Relaxed structures from a DFT study of interstitial O near the interface of Al2O3 on As-terminated In0.5Ga0.5As(001)

They can include metastable forms and reference structures, such as a clean host or a free molecule. Learned potentials proposed many of the starting structures, and made any amorphous part.

A periodic cell (Al58As56Ga24H4In24O82), relaxed in r2SCAN:
248
Lattice="11.849 0 0 0 11.7451 0 -0.5169 -0.4714 31.2563" pbc="T T T"
As 0.898 0.678 0.188
As 7.931 2.061 0.242
As 4.128 4.7 0.197
As 8.087 7.727 0.24
As 10.62 4.814 0.393
H 5.242 5.716 0.4
As 0.645 6.481 0.496
As 3.433 9.333 0.622
As 9.572 9.682 0.641
In 11.762 2.697 1.504
In 5.752 8.691 1.543
Ga 2.623 11.449 1.596
Ga 8.499 -0.013 1.749
In 5.697 2.918 1.687
Ga 8.967 5.923 1.842
Ga 2.605 5.693 1.893
In 11.657 8.584 1.893
As 4.085 1.278 3.013
As 10.067 1.366 3.112
As 7.359 4.399 3.113
As 1.416 4.019 3.215
As 4.153 7.179 3.184
As 7.202 10.155 3.189
As 1.367 10.117 3.298
As 10.094 7.254 3.511
Ga 8.657 2.802 4.575
In 11.665 5.494 4.647
Ga 2.838 2.709 4.679
In 5.685 5.706 4.691
Ga 2.751 8.614 4.684
Ga 8.59 8.742 4.738
In 5.606 11.619 4.653
In 11.593 11.617 4.678
As 1.389 7.025 6.011
As 7.283 1.338 6.07
As 1.421 1.297 6.152
As 4.139 4.209 6.177
As 9.98 4.203 6.158
As 7.249 7.223 6.167
As 4.065 10.136 6.172
As 9.961 10.207 6.157
In 11.398 8.368 7.303
Ga 8.624 -0.084 7.617
In 5.781 2.807 7.631
In 11.661 2.784 7.604
Ga 2.736 5.725 7.602
Ga 8.621 5.73 7.613
Ga 2.85 -0.047 7.677
In 5.681 8.699 7.658
O 1.242 8.968 8.26
As 10.037 1.336 9.065
As 4.212 1.387 9.148
As 1.396 4.271 9.081
As 7.312 4.292 9.12
As 4.076 7.207 9.088
As 9.962 7.171 9.106
As 7.301 10.184 9.099
As 1.683 10.283 9.316
Ga 8.738 2.846 10.537
In 11.65 5.757 10.537
In 5.784 -0.097 10.646
In 11.603 -0.143 10.552
Ga 2.781 2.832 10.559
In 5.672 5.761 10.567
Ga 8.656 8.715 10.57
Ga 2.921 8.677 10.724
As 1.391 1.362 11.983
As 10.112 4.238 12.05
As 1.39 7.202 12.027
As 7.298 7.218 12.025
As 7.4 1.437 12.052
As 4.125 4.262 12.081
As 4.308 10.094 12.142
As 10.057 10.153 12.063
Ga 2.809 -0.134 13.344
Ga 8.677 5.719 13.412
Ga 8.78 -0.005 13.509
Ga 2.678 5.689 13.507
In -0.178 8.668 13.528
In -0.143 2.795 13.6
In 5.807 2.866 13.573
In 5.838 8.63 13.701
As 4.151 1.278 14.814
As 1.439 10.262 14.84
As 9.977 7.157 14.89
As 4.023 7.119 14.963
As 7.466 10.297 14.955
As 7.335 4.438 15.071
As 10.153 1.355 15.16
As 1.397 4.257 15.154
Ga 2.865 8.867 16.293
In 5.634 -0.184 16.388
Ga 2.791 2.544 16.429
Ga 8.824 8.794 16.364
Ga 8.715 2.943 16.473
In 11.533 5.794 16.491
In -0.074 -0.224 16.64
In 5.532 5.725 16.606
As 0.78 7.971 17.52
As 6.598 7.984 17.522
H 8.433 0.342 17.744
As 2.138 0.6 17.799
As 7.33 1.384 17.771
As 4.573 3.517 17.779
As 4.684 9.616 17.882
As 10.681 9.467 17.971
As 9.991 4.52 18.248
H 1.116 7.67 18.968
Al 3.007 3.967 19.445
O 9.608 -0.232 19.742
O 1.406 4.678 19.75
O 6.88 5.903 19.827
Al -0.167 3.76 19.863
Al 6.922 7.855 19.914
O -0.001 1.973 19.965
Al 8.635 5.718 19.974
Al 1.577 1.073 20.089
Al 7.469 1.761 20.197
O 6.944 9.627 20.193
O 4.52 0.375 20.316
O 8.775 7.493 20.401
Al 10.405 1.061 20.499
O 9.139 2.347 20.522
Al 8.333 10.682 20.519
O 3.82 5.177 20.564
Al 5.624 10.835 20.611
O 2.741 2.517 20.664
O 6.104 2.815 20.708
Al 4.503 1.988 20.757
O 7.127 0.181 20.947
Al 5.476 5.758 20.878
Al 2.129 5.856 21.04
O 5.456 7.526 21.086
O 1.145 -0.104 21.287
O 2.634 7.534 21.402
O 11.147 3.879 21.589
O 8.742 4.969 21.604
O 0.385 6.404 21.595
Al 9.851 8.255 21.656
O -0.301 8.908 21.841
O 9.133 9.881 21.879
Al 9.34 3.335 22.018
Al 4.144 8.331 22.005
O 4.735 10.048 22.006
O 10.501 0.75 22.279
O 6.241 5.143 22.408
Al 1.083 7.867 22.385
Al 0.658 10.415 22.371
O 4.418 2.672 22.497
Al 6.183 3.342 22.462
O 1.986 4.777 22.5
O 7.799 2.561 22.644
Al 0.185 5.004 22.627
Al 2.712 3.208 22.732
Al 7.928 5.911 22.92
O 9.295 7.172 22.985
O 1.94 9.408 23.03
Al 9.741 10.86 23.217
Al 11.414 1.853 23.339
O 1.241 2.429 23.304
Al 4.798 10.986 23.57
O 5.894 0.753 23.741
O 10.104 3.01 23.677
O 4.107 7.724 23.709
O 11.415 10.738 23.818
O 8.475 0.03 24.006
Al 7.475 1.488 24.012
O 3.536 0.522 24.108
O 1.237 7.305 24.083
O 7.097 7.075 24.22
O 6.119 3.156 24.311
O 11.445 5.179 24.315
Al 4.637 1.948 24.427
O 8.314 4.863 24.384
O 6.14 10.014 24.36
O 9.065 9.446 24.528
O 3.225 3.302 24.611
Al 8.817 7.725 24.62
Al 2.588 8.573 24.556
Al 5.4 7.189 24.775
O 3.774 9.973 24.84
Al 9.96 4.305 24.904
O -0.031 1.405 25.016
Al 7.72 10.453 24.954
Al 6.683 4.628 25.108
Al 1.529 2.393 25.206
O 5.122 5.484 25.262
Al 0.825 6.085 25.314
Al -0.128 -0.284 25.399
Al 3.024 -0.295 25.662
O 7.9 1.664 25.806
Al 3.608 4.616 25.802
O 2.483 5.9 25.932
O 1.362 10.735 25.92
O 9.576 6.961 25.952
Al 5.324 9.851 25.981
O 0.981 3.688 26.234
O 2.459 1.302 26.278
O 4.942 1.969 26.255
O 5.332 8.093 26.308
O 2.246 8.434 26.314
O 9.86 3.457 26.448
O 10.316 0.032 26.476
Al 9.531 1.664 26.598
O 7.113 10.256 26.59
Al 6.557 2.323 26.764
O 6.82 4.086 26.753
O 0.304 6.704 26.898
O 4.418 11.111 26.872
Al 10.593 7.541 27.237
O 11.149 9.24 27.253
Al 1.143 9.549 27.329
O 3.516 3.852 27.445
Al 3.503 2.032 27.531
Al 2.152 6.977 27.469
Al 1.105 3.653 27.973
Al 5.21 7.615 28.04
Al 10.627 10.812 27.983
O 3.84 6.522 28.242
Al 9.694 3.702 28.304
Al 6.758 4.841 28.345
Al 7.694 10.011 28.253
O 0.471 11.123 28.349
O 9.382 1.925 28.37
O 6.901 2.014 28.429
O 6.593 6.577 28.41
O 8.411 8.457 28.361
O 1.853 2.126 28.613
Al 4.752 11.211 28.639
O 11.356 4.098 28.682
O 1.686 5.29 28.695
O 1.772 8.438 28.651
O 9.052 11.106 28.718
O 8.466 4.908 28.755
O 10.346 6.751 28.829
O 4.703 9.152 28.777
O 4.455 1.332 28.895
Al 3.621 4.886 28.971
O 6.548 11.163 29.007
Al 8.442 6.852 29.086
Al 8.002 0.797 29.207
O 5.426 4.092 29.214
O 2.976 11.031 29.176
Al 1.55 0.449 29.335
Al -0.082 5.727 29.345
Al 3.057 9.268 29.577
Al 5.668 2.348 29.701
H 9.488 9.421 30.472

A periodic cell (Al58As56Ga24H4In24O82, charge +2), relaxed in r2SCAN:
248
Lattice="11.849 0 0 0 11.7451 0 -0.5169 -0.4714 31.2563" pbc="T T T"
As 7.926 2.097 0.194
As 4.113 4.741 0.158
As 0.584 6.572 0.192
As 8.274 7.806 0.189
As 0.915 0.745 0.267
As 10.62 4.857 0.283
H 5.206 5.783 0.345
As 9.69 9.814 0.593
As 3.7 9.552 0.905
In 6.161 8.887 1.375
In 11.82 2.863 1.527
In 5.685 3.003 1.59
Ga 2.453 5.834 1.623
Ga 8.551 0.111 1.707
Ga 9.088 5.966 1.829
In 11.728 8.608 1.779
Ga 2.543 11.654 1.837
As 3.857 7.668 2.615
As 4.138 1.421 3.036
As 10.058 1.548 3.05
As 7.373 4.5 2.988
As 1.42 4.312 3.195
As 7.303 10.314 3.2
As 1.244 10.222 3.326
As 10.167 7.363 3.467
Ga 2.862 2.94 4.555
Ga 8.668 2.947 4.564
Ga 2.717 8.802 4.645
In 5.65 -0.009 4.667
In 11.507 0.078 4.659
In 5.934 5.786 4.732
Ga 8.681 8.86 4.69
In 11.744 5.752 4.784
As 1.405 1.556 5.967
As 7.308 1.475 6.053
As 10.013 4.342 6.125
As 4.163 4.409 6.058
As 4.085 10.242 6.128
As 9.968 10.324 6.122
As 1.481 7.296 6.173
As 7.31 7.427 6.165
Ga 2.717 0.12 7.438
In 11.562 8.771 7.489
Ga 8.634 0.013 7.604
In 5.751 2.914 7.605
In 11.659 2.896 7.592
Ga 2.818 5.824 7.643
Ga 8.687 5.85 7.604
In 5.645 8.808 7.705
As 1.173 10.512 8.757
As 4.141 1.402 9.032
As 10.088 1.388 9.046
As 1.431 4.343 9.05
As 7.395 4.322 9.068
As 4.294 7.092 9.12
As 10.071 7.295 9.062
As 7.333 10.26 9.08
O 2.389 9.336 9.243
Ga 2.799 2.867 10.526
Ga 8.76 2.853 10.522
In 11.65 5.772 10.545
In 5.738 -0.064 10.594
In 11.635 -0.027 10.636
In 5.825 5.68 10.646
Ga 8.702 8.77 10.558
Ga 3.002 8.452 10.72
As 1.436 1.441 12.015
As 7.384 1.445 12.008
As 10.106 4.256 12.036
As 7.354 7.272 12.028
As 4.151 4.254 12.08
As 1.391 7.166 12.062
As 4.248 10.095 12.051
As 10.095 10.187 12.061
Ga 2.819 -0.131 13.337
Ga 8.698 5.749 13.428
Ga 8.769 0.01 13.495
Ga 2.692 5.666 13.532
In -0.163 8.68 13.548
In -0.147 2.837 13.619
In 5.822 2.855 13.587
In 5.81 8.676 13.651
As 4.163 1.264 14.814
As 1.451 10.279 14.838
As 4.038 7.136 14.94
As 10.004 7.16 14.908
As 7.458 10.299 14.931
As 10.145 1.367 15.14
As 7.343 4.448 15.062
As 1.408 4.262 15.178
Ga 2.871 8.869 16.291
In 5.642 -0.191 16.395
Ga 2.799 2.533 16.433
Ga 8.819 8.8 16.358
Ga 8.717 2.951 16.473
In 11.549 5.798 16.531
In -0.081 -0.21 16.63
In 5.531 5.731 16.596
As 0.789 7.989 17.524
As 6.607 7.975 17.527
H 8.44 0.343 17.728
As 2.135 0.592 17.797
As 7.333 1.381 17.761
As 4.565 3.526 17.779
As 4.693 9.605 17.883
As 10.678 9.482 17.961
As 9.994 4.493 18.255
H 1.138 7.722 18.975
Al 2.992 3.941 19.456
O 9.571 -0.276 19.742
O 1.386 4.641 19.783
O 6.855 5.868 19.843
Al -0.179 3.714 19.889
Al 6.899 7.809 19.927
O -0.015 1.925 19.981
Al 8.615 5.677 19.973
Al 1.569 1.029 20.098
Al 7.452 1.72 20.19
O 6.913 9.575 20.218
O 4.475 0.322 20.326
O 8.763 7.45 20.39
Al 10.385 1.011 20.493
O 9.125 2.3 20.528
Al 8.299 10.637 20.524
O 3.798 5.133 20.595
Al 5.585 10.782 20.609
O 2.731 2.485 20.683
O 6.082 2.768 20.712
Al 4.487 1.934 20.766
O 7.09 0.14 20.933
Al 5.453 5.713 20.897
Al 2.103 5.807 21.081
O 5.427 7.478 21.114
O 1.146 -0.156 21.293
O 2.596 7.481 21.454
O 11.139 3.821 21.622
O 8.723 4.915 21.6
Al 9.833 8.208 21.646
O 0.357 6.343 21.667
O -0.317 8.855 21.848
O 9.114 9.832 21.877
Al 9.326 3.287 22.022
Al 4.11 8.277 22.034
O 4.698 9.995 22.017
O 10.491 0.687 22.275
O 6.223 5.088 22.429
Al 1.041 7.81 22.444
Al 0.652 10.359 22.368
O 4.408 2.598 22.515
Al 6.165 3.286 22.467
O 1.982 4.729 22.542
O 7.781 2.513 22.647
Al 2.699 3.148 22.715
Al 0.181 4.931 22.685
Al 7.909 5.851 22.916
O 9.254 7.123 22.97
O 1.916 9.354 23.07
Al 9.742 10.824 23.192
Al 11.407 1.8 23.325
O 1.232 2.377 23.298
Al 4.772 10.924 23.573
O 5.885 0.683 23.748
O 10.089 2.947 23.687
O 4.065 7.677 23.751
O 11.402 10.669 23.819
O 8.461 -0.035 23.99
Al 7.471 1.423 23.997
O 3.519 0.446 24.134
O 1.147 7.302 24.182
O 6.097 3.098 24.327
O 7.073 7.001 24.261
Al 4.623 1.878 24.419
O 8.295 4.809 24.384
O 11.432 5.117 24.378
O 6.104 9.936 24.367
O 9.044 9.386 24.544
O 3.209 3.223 24.62
Al 8.803 7.668 24.603
Al 2.547 8.528 24.601
Al 5.373 7.149 24.799
Al 9.93 4.242 24.906
O 3.752 9.911 24.886
Al 7.693 10.393 24.923
O -0.025 1.327 24.994
Al 6.643 4.6 25.085
Al 1.53 2.313 25.202
O 5.069 5.443 25.272
Al -0.125 -0.356 25.389
Al 0.721 6.088 25.417
Al 3.002 -0.369 25.692
O 7.924 1.613 25.782
Al 3.551 4.56 25.785
O 9.642 6.926 25.902
O 2.401 5.831 25.969
Al 5.303 9.806 25.996
O 1.343 10.649 25.966
O 4.949 1.833 26.248
O 2.444 1.219 26.303
O 0.986 3.566 26.275
O 5.326 8.052 26.351
O 2.225 8.352 26.384
O 10.366 0.007 26.516
O 9.843 3.411 26.457
Al 9.544 1.623 26.589
O 7.096 10.245 26.576
Al 6.56 2.266 26.704
O 6.789 4.037 26.732
O 4.35 10.974 26.973
O 0.245 6.621 27.13
Al 10.346 7.657 27.309
O 11.164 9.233 27.322
O 3.563 3.759 27.413
Al 1.153 9.474 27.396
Al 3.534 1.942 27.51
Al 2.202 6.893 27.508
Al 1.113 3.531 28.001
Al 10.694 10.829 28.025
Al 5.212 7.551 28.065
O 3.872 6.434 28.244
O 8.53 8.379 28.159
Al 7.749 9.954 28.194
Al 9.695 3.655 28.305
Al 6.746 4.778 28.322
O 6.902 1.906 28.365
O 9.397 1.87 28.378
O 6.613 6.534 28.435
O 0.549 11.055 28.45
O 11.361 4.079 28.632
O 1.899 2.041 28.665
O 8.44 4.837 28.747
O 1.755 5.175 28.656
O 1.808 8.351 28.746
O 9.082 11.049 28.719
Al 4.767 11.108 28.718
O 10.236 6.703 28.813
O 4.458 1.232 28.904
Al 3.631 4.782 28.93
Al -0.047 5.807 28.926
O 4.706 9.018 28.925
Al 8.417 6.786 29.035
O 6.578 11.036 29.035
Al 8.025 0.745 29.177
O 5.438 4.008 29.204
Al 1.627 0.388 29.43
O 3.044 10.913 29.438
Al 5.694 2.264 29.638
Al 3.075 9.129 29.697
H 9.589 9.532 30.418

A periodic cell (Al58As56Ga24H4In24O82, charge +2), relaxed in r2SCAN:
248
Lattice="11.849 0 0 0 11.7451 0 -0.5169 -0.4714 31.2563" pbc="T T T"
As 7.918 2.105 0.187
As 4.107 4.732 0.179
As 0.607 6.538 0.243
As 8.311 7.811 0.195
As 0.946 0.749 0.295
As 10.638 4.837 0.318
H 5.19 5.782 0.372
As 9.758 9.807 0.569
As 3.722 9.514 0.933
In 6.202 8.915 1.374
Ga 8.593 0.115 1.646
In 0.003 2.859 1.58
In 5.685 3.011 1.602
Ga 2.462 5.778 1.707
Ga 9.105 5.971 1.844
In 11.756 8.587 1.824
Ga 2.554 11.626 1.864
As 3.875 7.636 2.674
As 10.046 1.549 3.032
As 7.378 4.513 2.986
As 4.142 1.414 3.057
As 7.415 10.311 3.171
As 1.421 4.263 3.325
As 1.251 10.228 3.37
As 10.167 7.363 3.496
In 5.814 0.064 4.569
Ga 8.701 2.991 4.559
In 11.356 -0.013 4.65
Ga 2.875 2.838 4.683
In 5.877 5.819 4.664
Ga 2.747 8.818 4.675
Ga 8.723 8.873 4.768
In 11.748 5.803 4.858
As 1.176 1.465 6.04
As 4.366 10.197 5.997
As 7.395 1.509 6.051
As 4.187 4.403 6.082
As 7.315 7.379 6.143
As 10.008 4.381 6.157
As 1.527 7.34 6.221
As 10.032 10.215 6.277
Ga 3.44 -0.027 7.616
Ga 8.686 0.022 7.617
In 5.938 3.054 7.565
Ga 2.824 5.816 7.639
Ga 8.748 5.937 7.623
In 11.545 2.899 7.685
In 5.753 8.758 7.726
In 0.126 8.944 7.823
As 1.167 11.452 7.884
As 1.418 4.342 9.042
As 4.417 1.577 9.1
As 7.375 4.524 9.125
As 4.034 7.349 9.113
As 10.164 7.387 9.053
As 7.366 10.269 9.099
As 10.034 1.367 9.162
O 1.072 9.56 9.78
In 0.031 11.49 10.422
Ga 2.794 2.881 10.511
Ga 8.68 2.899 10.519
In 11.612 5.771 10.551
In 5.644 5.89 10.605
Ga 2.493 8.69 10.612
Ga 8.747 8.783 10.568
In 5.81 -0.072 10.66
As 1.437 1.384 11.916
As 4.108 10.106 11.904
As 10.062 4.256 12.028
As 7.33 7.307 11.996
As 10.154 10.235 11.997
As 7.383 1.481 12.058
As 4.138 4.291 12.052
As 1.329 7.129 12.107
Ga 2.816 -0.112 13.306
Ga 8.653 5.757 13.406
Ga 8.807 0.021 13.464
In -0.164 2.789 13.536
Ga 2.676 5.657 13.534
In -0.217 8.686 13.537
In 5.715 8.706 13.547
In 5.787 2.889 13.586
As 4.137 1.282 14.8
As 1.437 10.286 14.802
As 7.417 10.304 14.843
As 4.016 7.151 14.917
As 9.951 7.165 14.892
As 10.15 1.369 15.129
As 1.37 4.226 15.132
As 7.323 4.461 15.061
Ga 8.759 8.81 16.313
Ga 2.849 8.887 16.267
In 5.643 -0.179 16.352
Ga 2.769 2.533 16.427
Ga 8.712 2.956 16.458
In 11.52 5.789 16.484
In -0.078 -0.215 16.612
In 5.514 5.756 16.579
As 0.757 7.987 17.48
As 6.584 7.994 17.522
H 8.436 0.342 17.715
As 7.33 1.381 17.744
As 2.129 0.587 17.798
As 4.542 3.544 17.757
As 10.64 9.483 17.913
As 4.677 9.633 17.857
As 9.99 4.496 18.248
H 1.09 7.708 18.933
Al 2.987 3.943 19.454
O 9.569 -0.279 19.742
O 1.381 4.643 19.787
O 6.85 5.871 19.837
Al -0.185 3.716 19.885
Al 6.892 7.81 19.921
O -0.019 1.926 19.982
Al 8.611 5.678 19.969
Al 1.563 1.028 20.097
Al 7.446 1.719 20.176
O 6.905 9.575 20.219
O 4.467 0.32 20.334
O 8.757 7.451 20.392
Al 10.379 1.011 20.491
O 9.118 2.299 20.526
Al 8.295 10.635 20.52
O 3.795 5.133 20.596
Al 5.58 10.783 20.611
O 2.728 2.486 20.685
O 6.077 2.767 20.711
Al 4.482 1.933 20.77
O 7.087 0.142 20.926
Al 5.45 5.713 20.895
Al 2.099 5.806 21.085
O 5.423 7.478 21.114
O 1.142 -0.155 21.298
O 2.592 7.48 21.461
O 11.133 3.822 21.62
O 8.718 4.915 21.597
O 0.354 6.342 21.674
Al 9.827 8.207 21.65
O -0.322 8.854 21.854
O 9.108 9.832 21.878
Al 9.322 3.286 22.02
Al 4.108 8.275 22.038
O 4.696 9.994 22.021
O 10.485 0.686 22.275
O 6.221 5.088 22.427
Al 0.65 10.357 22.37
O 4.405 2.598 22.518
Al 6.163 3.285 22.468
O 1.979 4.727 22.545
Al 1.037 7.808 22.452
O 7.779 2.514 22.651
Al 2.695 3.146 22.714
Al 0.178 4.927 22.686
Al 7.907 5.848 22.916
O 9.25 7.121 22.975
O 1.911 9.353 23.077
Al 9.741 10.828 23.188
Al 11.404 1.796 23.326
O 1.228 2.375 23.301
Al 4.771 10.923 23.578
O 5.883 0.684 23.748
O 10.088 2.945 23.686
O 4.063 7.676 23.756
O 11.399 10.671 23.821
O 8.46 -0.041 23.994
Al 7.471 1.419 23.997
O 3.518 0.444 24.139
O 1.145 7.301 24.191
O 6.094 3.1 24.331
O 7.071 6.993 24.272
Al 4.621 1.878 24.421
O 8.296 4.806 24.386
O 11.433 5.113 24.382
O 6.102 9.936 24.374
O 3.204 3.22 24.625
Al 8.806 7.659 24.613
Al 2.545 8.526 24.608
O 9.044 9.378 24.55
Al 5.37 7.146 24.806
Al 9.93 4.238 24.907
O 3.75 9.908 24.892
Al 7.694 10.386 24.928
O -0.03 1.326 24.997
Al 6.642 4.603 25.089
Al 1.527 2.312 25.205
O 5.065 5.44 25.279
Al -0.127 -0.359 25.393
Al 0.719 6.084 25.425
Al 3 -0.372 25.697
O 7.925 1.612 25.782
Al 3.549 4.555 25.792
O 9.649 6.92 25.913
O 2.4 5.827 25.978
Al 5.302 9.802 26.002
O 1.34 10.647 25.975
O 4.947 1.832 26.25
O 2.442 1.216 26.307
O 0.984 3.561 26.284
O 5.324 8.048 26.359
O 2.226 8.35 26.394
O 10.367 0.002 26.523
O 9.845 3.407 26.46
Al 9.545 1.619 26.589
O 7.097 10.237 26.582
Al 6.56 2.268 26.699
O 6.79 4.04 26.737
O 4.347 10.969 26.981
O 0.249 6.614 27.142
Al 10.356 7.648 27.323
O 11.168 9.227 27.336
O 3.561 3.754 27.421
Al 1.155 9.472 27.407
Al 3.533 1.938 27.513
Al 2.201 6.891 27.516
Al 1.112 3.524 28.01
Al 10.696 10.825 28.034
Al 5.213 7.544 28.073
O 8.536 8.371 28.166
Al 7.753 9.946 28.2
Al 9.696 3.65 28.305
Al 6.747 4.774 28.331
O 3.871 6.429 28.254
O 6.898 1.903 28.361
O 9.394 1.866 28.378
O 6.615 6.53 28.448
O 0.55 11.052 28.465
O 11.361 4.071 28.645
O 1.899 2.034 28.673
O 1.755 5.166 28.671
O 9.082 11.045 28.725
Al 4.768 11.102 28.724
O 8.444 4.832 28.756
O 10.248 6.7 28.835
O 1.811 8.348 28.759
O 4.456 1.226 28.907
Al 3.63 4.777 28.939
O 4.71 9.011 28.938
Al -0.041 5.796 28.953
Al 8.424 6.781 29.046
O 6.58 11.031 29.038
Al 8.022 0.742 29.173
O 5.434 4.007 29.213
Al 1.634 0.382 29.443
O 3.05 10.904 29.456
Al 5.693 2.259 29.636
Al 3.08 9.119 29.711
H 9.698 9.46 30.397

A periodic cell (Al58As56Ga24H4In24O82, charge -1, net moment 1 μB), relaxed in r2SCAN:
248
Lattice="11.849 0 0 0 11.7451 0 -0.5169 -0.4714 31.2563" pbc="T T T"
As 0.914 0.726 0.192
As 7.956 2.067 0.229
As 4.136 4.69 0.179
As 8.124 7.741 0.234
As 10.64 4.813 0.382
H 5.245 5.71 0.384
As 0.664 6.484 0.479
As 3.473 9.352 0.625
As 9.612 9.695 0.633
In 5.801 8.71 1.545
In 11.792 2.736 1.563
Ga 2.634 11.466 1.584
Ga 8.528 -0.003 1.75
In 5.73 2.918 1.674
Ga 8.997 5.929 1.839
Ga 2.619 5.697 1.882
In 11.693 8.587 1.888
As 4.109 1.272 2.971
As 10.089 1.366 3.122
As 7.384 4.411 3.096
As 4.205 7.163 3.142
As 7.256 10.165 3.2
As 1.432 4.082 3.268
As 1.387 10.137 3.284
As 10.123 7.266 3.5
Ga 8.691 2.829 4.585
Ga 2.836 8.644 4.624
In 5.652 11.655 4.638
Ga 2.906 2.723 4.657
In 5.661 5.632 4.712
In 11.715 5.605 4.744
In 11.56 11.565 4.712
Ga 8.661 8.751 4.783
As 1.451 7.198 6.04
As 1.425 1.299 6.067
As 7.316 1.358 6.076
As 7.251 7.206 6.105
As 4.111 10.158 6.138
As 4.077 4.211 6.184
As 10.011 4.237 6.167
As 10.046 10.12 6.263
Ga 2.761 -0.091 7.615
Ga 8.668 -0.105 7.626
In 11.664 2.735 7.574
In 5.723 2.796 7.623
Ga 8.607 5.759 7.608
In 5.755 8.727 7.616
In -0.067 8.537 7.771
Ga 2.38 6.119 8.05
As 4.177 1.3 9.112
As 10.033 1.344 9.076
As 1.387 4.13 9.105
As 7.308 4.258 9.095
O 1.24 7.23 9.145
As 4.28 7.204 9.105
As 9.92 7.206 9.086
As 7.306 10.209 9.111
As 1.388 10.275 9.077
Ga 2.427 8.34 10.291
In -0.124 5.83 10.45
In 11.634 -0.084 10.582
Ga 2.784 2.747 10.572
Ga 8.723 2.838 10.558
In 5.735 5.707 10.632
Ga 8.632 8.698 10.576
In 5.688 11.554 10.691
As 4.037 9.951 11.919
As 7.354 1.391 12.021
As 10.103 4.276 12.006
As 10.071 10.15 12.045
As 1.385 1.37 12.059
As 4.103 4.238 12.087
As 7.283 7.233 12.072
As 1.332 7.115 12.185
Ga 2.821 11.538 13.31
Ga 8.67 5.702 13.414
Ga 8.752 -0.03 13.488
In -0.198 2.832 13.59
In 5.787 2.829 13.566
Ga 2.671 5.642 13.592
In -0.217 8.668 13.582
In 5.665 8.694 13.568
As 4.128 1.236 14.807
As 9.943 7.135 14.919
As 1.433 10.253 14.866
As 7.402 10.251 14.888
As 4.019 7.112 14.995
As 10.133 1.338 15.142
As 7.316 4.411 15.066
As 1.372 4.21 15.205
Ga 2.838 8.847 16.325
Ga 8.765 8.782 16.341
In 5.632 -0.213 16.364
Ga 2.778 2.49 16.444
Ga 8.698 2.915 16.451
In 11.525 5.792 16.508
In -0.097 -0.229 16.64
In 5.542 5.711 16.607
As 6.581 7.98 17.537
As 0.74 7.976 17.554
H 8.428 0.317 17.734
As 2.121 0.562 17.825
As 7.325 1.357 17.761
As 4.565 3.485 17.795
As 4.677 9.618 17.905
As 10.626 9.469 17.959
As 9.978 4.508 18.254
H 1.046 7.673 19.008
Al 2.998 3.971 19.441
O 9.604 -0.225 19.751
O 1.4 4.684 19.751
O 6.883 5.901 19.833
Al -0.174 3.764 19.86
Al 6.925 7.854 19.917
O 0 1.977 19.976
Al 8.639 5.714 19.972
Al 1.578 1.075 20.102
Al 7.477 1.754 20.177
O 6.947 9.623 20.203
O 4.515 0.391 20.32
O 8.777 7.49 20.407
Al 10.407 1.064 20.503
O 9.14 2.346 20.527
Al 8.329 10.683 20.522
O 3.819 5.183 20.56
Al 5.61 10.835 20.581
Al 4.515 2.017 20.716
O 2.732 2.53 20.686
O 6.129 2.825 20.699
O 7.119 0.182 20.937
Al 5.477 5.757 20.879
Al 2.129 5.862 21.037
O 5.458 7.524 21.092
O 1.146 -0.094 21.307
O 2.634 7.539 21.402
O 11.149 3.88 21.593
O 8.747 4.97 21.606
O 0.386 6.408 21.598
Al 9.854 8.259 21.653
O -0.299 8.912 21.844
O 9.136 9.884 21.881
Al 9.343 3.337 22.019
Al 4.146 8.336 22
O 4.73 10.053 21.994
O 10.504 0.751 22.283
O 6.246 5.145 22.41
Al 1.085 7.869 22.387
Al 0.659 10.417 22.378
O 4.434 2.681 22.479
Al 6.193 3.342 22.454
O 1.992 4.781 22.496
Al 0.192 5.004 22.626
O 7.808 2.565 22.652
Al 2.718 3.202 22.691
Al 7.933 5.916 22.916
O 9.302 7.176 22.985
O 1.94 9.41 23.033
Al 9.747 10.868 23.214
Al 11.423 1.859 23.332
O 1.248 2.438 23.291
Al 4.802 10.992 23.555
O 5.899 0.756 23.743
O 10.111 3.011 23.679
O 4.11 7.73 23.706
O 11.417 10.738 23.824
O 8.477 0.033 24.006
Al 7.479 1.491 24.014
O 3.539 0.528 24.097
O 1.243 7.306 24.084
O 7.102 7.08 24.216
O 6.124 3.16 24.307
O -0.399 5.183 24.311
O 6.142 10.013 24.349
Al 4.641 1.956 24.416
O 8.321 4.869 24.381
O 9.068 9.449 24.529
O 3.233 3.305 24.596
Al 8.823 7.728 24.618
Al 2.594 8.576 24.555
Al 5.405 7.195 24.768
O 3.778 9.981 24.833
Al 9.965 4.308 24.901
Al 7.72 10.453 24.945
O -0.013 1.41 25.007
Al 6.688 4.633 25.098
Al 1.546 2.405 25.188
O 5.128 5.49 25.254
Al 0.834 6.081 25.312
Al -0.117 -0.275 25.398
Al 3.031 -0.285 25.654
O 7.907 1.671 25.805
Al 3.614 4.619 25.788
O 2.496 5.909 25.926
O 9.585 6.965 25.948
O 1.371 10.744 25.921
Al 5.326 9.858 25.972
O 4.948 1.976 26.247
O 0.996 3.703 26.217
O 2.468 1.312 26.267
O 5.337 8.099 26.299
O 2.256 8.442 26.314
O 9.869 3.463 26.447
O 10.329 0.047 26.475
Al 9.536 1.674 26.598
O 7.114 10.263 26.58
O 6.829 4.095 26.744
Al 6.561 2.332 26.759
O 0.313 6.711 26.891
O 4.424 11.119 26.864
Al 10.603 7.55 27.23
O 11.16 9.25 27.249
Al 1.155 9.558 27.33
O 3.522 3.86 27.434
Al 3.512 2.039 27.523
Al 2.161 6.981 27.467
Al 1.12 3.665 27.958
Al 5.22 7.624 28.033
Al 10.636 10.821 27.98
O 3.852 6.529 28.236
Al 7.7 10.019 28.243
Al 9.706 3.71 28.308
Al 6.771 4.853 28.335
O 8.422 8.467 28.345
O 9.391 1.934 28.368
O 6.907 2.021 28.422
O 6.604 6.588 28.403
O 0.48 11.13 28.351
O 1.862 2.136 28.599
Al 4.759 11.219 28.632
O 11.371 4.108 28.666
O 8.477 4.919 28.746
O 1.698 5.303 28.678
O 1.783 8.444 28.65
O 9.058 11.115 28.705
O 10.357 6.761 28.821
O 4.712 9.161 28.766
O 4.464 1.34 28.887
Al 3.635 4.892 28.963
O 6.554 11.169 28.999
Al 8.456 6.866 29.083
Al 8.009 0.806 29.203
O 5.438 4.102 29.198
O 2.983 11.038 29.169
Al 1.56 0.462 29.335
Al -0.07 5.736 29.336
Al 3.069 9.274 29.576
Al 5.676 2.359 29.699
H 9.523 9.432 30.461
